First-principles data

[GGA-PBEsol] ordered Ge0.5Si2.5N4 in Pm, no. 6, neutral N monovacancy (V_N) (site 1 of 8), simulation box of 28 atoms: largest atomic spin magnetic moment = 0.407 μB